Task: estimate the PBE+D3(BJ) result for Ga<sub>6</sub>In<sub>2</sub>TeSe<sub>7</sub> (P3m1).
Answer: direction-averaged hole mass m<sub>h</sub> (harmonic mean) 0.147 m_0

Q: What does DFT-PBE give for NaHSeO<sub>4</sub> (sodium hydrogen selenate) (P2<sub>1</sub>/c) (+2.4% [001] uniaxial strain)?
A: The theoretical bandgap energy is 3.57 eV.

Q: What does SevenNet-0 (machine-learned potential) give for Sn2Si3Ge5 (Imm2)?
A: The bulk modulus K is 54 GPa.

Q: What does SCAN give for Ti<sub>2</sub>PbCaO<sub>6</sub> (P4mm) (remark: doubtful: it includes the strain energy of another functional's geometry)?
A: The formation energy is -3.01 eV atom⁻¹.

Q: What does WC give for ilmenite-type zinc metasilicate (R-3)?
A: The relative energy E<sub>rel</sub> (reference: C2/m structure) is -108.2 meV/atom.

Q: What does DFT-PBE give for CdSn2O5 (Cmcm) (on the lattice of ZnSn2O5) (remark: doubtful)?
A: The direction-averaged hole mass m<sub>h</sub> (harmonic mean) is 1.244 m_0.

Q: What does RPBE give for BiCuK<sub>2</sub>Br<sub>6</sub> (Fm-3m) (at a pressure of 1 GPa)?
A: The average electron effective mass is 0.30 m_0.

In experiments on ZnO (P63mc), the Young's modulus is 125 GPa (ceramic, approximate, extrapolated to zero porosity, ultrasonic velocity), the Poisson's ratio is 0.351 (ceramic, 298 K, 0.5% porosity) and the longitudinal speed of sound is 6340 m/s, or 6.34 km/s. In experiments on ZnO (wurtzite, P63mc), the Debye temperature is 416 K (extrapolated to 0 K).
Q: What does DFT-PBE give for rock-salt zinc oxide (remark: doubtful)?
A: The aggregate Young's modulus Y (VRH) is 164.6 GPa, the elastic modulus C<sub>11</sub> is 219.8 GPa, the elastic modulus C<sub>12</sub> is 138.4 GPa, the polycrystalline Poisson's ratio ν (Hill average) is 0.334, the speed of sound (longitudinal, polycrystalline) is 6.118 km/s and the θ<sub>D</sub> from elastic constants is 470.1 K.

Task: estimate the DFT-PBEsol result for Hg<sub>2</sub>B<sub>2</sub>O<sub>5</sub> (P-1) (lattice parameters set to Cd<sub>2</sub>B<sub>2</sub>O<sub>5</sub> values).
Answer: theoretical direct band gap 1.843 eV

Q: What does DFT-PBE give for SnZn<sub>2</sub>GeO<sub>6</sub> (R3)?
A: The direction-averaged hole mass m<sub>h</sub> (harmonic mean) is 2.339 m_0.

Q: What does DFT (r2SCAN) give for ordered In$_{0.5}$Ga$_{0.25}$Al$_{0.25}$N (Pm)?
A: The average volume per atom is 13.2 A^3/atom.

Q: What does PW91 give for SrAu5 (P6/mmm) (+1.5% uniaxial strain along [0001])?
A: The DOS within ~0.2 eV of E<sub>F</sub> is 0.322 states/eV per atom.